Calculated properties

HfO2(-111) (monoclinic, fluorinated, F coverage 18.3 nm⁻²), F atom (bonded to Hf of the surface) of intact adsorbed ClF3, surface coverage 0.76 nm⁻² by PBEsol ΔSCF on r2SCAN+rVV10 geometries (remark: not checked against measurements; the surface is metastable, as it has a lower form; partly dissociated, with a bond stretched by over 18%; a bond of the surface opens) -> F 1s core-level shift relative to F bonded to Cl in gas-phase ClF3 (heavy-atom neighbor at 1.71 Å) -0.83 eV
Si-I, Se–Ni defect pair (Se_Si–Ni_i), net spin moment: 1 μB for charge +1, 0 μB for charge 0 by HISS + one-dimensional multiphonon theory with HSE06 coupling (remark: other routes probably dominate; such values missed their lab check badly, and real capture can be far faster) -> direct nonradiative multiphonon electron capture cross section at T = 300 K, initial charge state +1 4.7e-22 cm²
gas-phase dissociative ionization e⁻ + ZnMe(iBu) → ZnMe + iBu⁺ (rearranged) + 2 e⁻ by CCSD(T)//ωB97X-D3(BJ) (remark: not checked against measurements) -> thermodynamic threshold (T = 0 K) 9.74 eV
NiAl (space group Pm-3m, cubic), manganese–oxygen pair, where manganese replaces aluminum and oxygen is displaced from the center of a vacant nickel site,, CsCl-type structure, 108-site supercell, pair separation 2.11 Å, lattice-site separation 2.48 Å, 3 shared host neighbors, O coordinated by 3 Al and 1 Ni by RPBE on rescaled r2SCAN geometries (remark: not checked against measurements; may include binding to the vacancy beside O) -> binding energy Eb (positive values indicate an attractive interaction) 0.100 eV
Ge at the Σ9 (221)[1-10] symmetric tilt grain boundary in fcc Rh, substituting for Rh 2.4 Å from the boundary plane, one solute atom per 0.87 nm² by r2SCAN meta-GGA (remark: this method missed its lab check) -> segregation energy ΔE_seg from a bulk Rh substitutional site (negative if bound) -0.10 eV
RuO2 (space group P42/mnm, tetragonal), Cl_i migration, parallel to [001], the direction of highest diffusivity, in 1 bar HCl + 1 bar H2, treated as a dilute solid solution with no compound phases, at equilibrium Cl replaces one O and pushes it off its site by RPBE + harmonic transition-state theory on rescaled r2SCAN geometries and vibrations (remark: not checked against measurements; run without spin, though r2SCAN would give the crystal moments; one saddle of the network is mostly a move of host atoms, with an assumed prefactor; an unconverged hop may be higher; reaching this path from the most stable site may cost more) -> log₁₀ of the permeability Φ (atoms m⁻¹ s⁻¹) at 100 °C -81.1, log₁₀ of the permeability Φ (atoms m⁻¹ s⁻¹) at 400 °C -37.4, log₁₀ of the permeability Φ (atoms m⁻¹ s⁻¹) at 800 °C -17.1
a-GaZnO (Ga:Zn = 1:2), O atom (bonded to 1 Ga and 2 Zn; to 2 Ga and 2 Zn without the defect; 3.95 Å from the defect) at interstitial H (charge +1; as a hydroxyl; nearest metals Zn at 2.4 Å, Zn at 2.5 Å, Zn at 2.6 Å, Zn at 3.2 Å and Zn at 3.2 Å) by r2SCAN meta-GGA (remark: such values missed their lab check; a learned potential made the glass) -> ¹⁷O quadrupolar coupling constant C_Q -2.90 MHz, EFG asymmetry parameter η 0.46
monolayer Al2O3 in the α-In2Se3 structure, relaxed from polar initial positions, fourfold metal on the lower side, sixfold on the upper by HSE06 on r2SCAN+rVV10 geometries (remark: not checked against measurements; another form is lower than the polar one; the conduction edge is a shallow state that may depend on the vacuum's width) -> calculated energy gap 4.10 eV
bare GaN(10-10), surface Ga atom (bonded to 3 N, and to Cl of the adsorbate; level with the adsorbate-free surface's top heavy atom) beside intact adsorbed AlMe2Cl, coverage 1.01 per nm² by r2SCAN on r2SCAN+rVV10 geometries (remark: at best metastable, as a reacted form is lower) -> ground-state QTAIM charge of Ga 1.62 e, final-state Bader charge of Ga, including the core-hole charge 1.92 e
a-InGaO (In:Ga = 1:1), In atom (neighbours O at 2.12, 2.15, 2.20 and 2.23 Å; H at 1.85 Å; nearest metal In at 3.30 Å; 1.85 Å from the defect) at an O vacancy holding one H (charge +1; as H on metal; the missing O was bonded to 2 In and 2 Ga; nearest metals Ga at 2.1 Å, In at 2.2 Å, Ga at 2.4 Å, In at 2.9 Å and In at 3.4 Å) by LAK ΔSCF on r2SCAN geometries (remark: not checked against measurements; a learned potential made the glass; the structure isn't a minimum in HSE06; without the cell's charged background, about 0.2 eV higher per unit of positive charge) -> indium 3d core-level binding energy minus its mean value in the film without defects 0.54 eV
halite-structure MgO with 1 Sc on the Mg sublattice and 1 N on the O sublattice, 16 formula units per cell, lowest-energy configuration found, zero stress, space group I4mm, pseudocubic axes with a ≤ b ≤ c by r2SCAN+rVV10 (remark: not checked against measurements; includes local shifts around the defects) -> avg. Mg polar shift ∥ a 0.000 Å, site-averaged Mg polar displacement δb 0.000 Å, mean polar off-centring of magnesium along the c axis 0.004 Å, ionic polarization calculated from formal charges 2.2 μC/cm²
vapor-phase oxidative addition (OA) step Pt(CH3)2 + PH3 → PtH(CH3)2(PH2) by PBE0-D3(BJ) on a saddle from the learned potential OrbMol-v2 (remark: not checked against measurements; DFT didn't confirm this saddle; strong spin-orbit coupling is left out) -> relative electronic energy of the singlet TS for step 2 of 2 (separated reactants taken as zero) -21.1 kJ mol⁻¹
NiSi (space group Pnma, orthorhombic), vacancy-assisted Ir migration, solute Ir substituted for Si plus an Si vacancy as the starting pair, whose minimum-energy configuration has Ir on the Ni site, b < a < c by RPBE on r2SCAN geometries (remark: the same calculation in r2SCAN missed its lab check) -> Ea for diffusion at constant cv 0.50 eV
a-InGaO (In:Ga = 1:5), O atom (neighbours Ga at 1.80 Å (which has 4 O), Ga at 1.82 Å (3 O); 2.64 Å from the defect) at an O vacancy (charge 0; the missing O was bonded to 1 In and 2 Ga; nearest metals Ga at 1.3 Å, Ga at 1.8 Å, In at 2.4 Å, Ga at 3.3 Å and Ga at 3.6 Å) by r2SCAN ΔSCF (remark: not checked against measurements; a learned potential made the glass) -> oxygen 1s core-level binding energy minus its mean value in the film without defects -1.21 eV
amorphous In-Ga-Zn oxide (In:Ga:Zn = 2:1:1), Ga atom (bonded to 5 O; 3.85 Å from the defect) at interstitial H (charge -1; as H on metal; nearest metals In at 1.8 Å, In at 1.9 Å, Zn at 2.7 Å, Zn at 3.0 Å and In at 3.2 Å) by LAK on r2SCAN geometries (remark: such values missed their lab check; a learned potential made the glass; usually not the lowest form at this charge) -> C_Q(⁷¹Ga) 14.3 MHz
bixbyite-structure In2O3(111) surface hydroxylated with 3.4 bridge-bonded OH per nm², reaction O-H* + O-GaEt2* → (O)2GaEt* + C2H6 (later ligand exchange; following O-H* + GaEt3 → O-GaEt2* + C2H6; the grafted Ga is bonded to one O and one OH of the surface), in-plane supercell area 1.78 nm² by r2SCAN+rVV10 (remark: this method missed its lab check on barriers; a lower path may exist) -> activation energy 1.79 eV, reverse barrier from the adsorbed products 1.31 eV